{"formula": "Cs₂NaAlBr₅F", "sg": "#107", "xc": "DFT-PBEsol", "mean electronic relative permittivity": 3.237, "long-wavelength refractive index (mean over directions)": 1.799, "birefringence (extraordinary less ordinary index)": -0.044}
{"formula": "PbSiO₃", "sg": "#221", "case": "(001) biaxial strain, ε = -1.5%", "xc": "DFT (r2SCAN)", "mean electronic relative permittivity": 5.442, "long-wavelength refractive index (mean over directions)": 2.333, "birefringence (extraordinary less ordinary index)": -0.012, "expt.": "unstrained PbSiO3 (alamosite, P2/c): size of the birefringence = 0.021 (single crystal, at 589 nm); unstrained PbSiO3 (monoclinic): refractive index = 1.961 (at 589 nm, anisotropic crystal)"}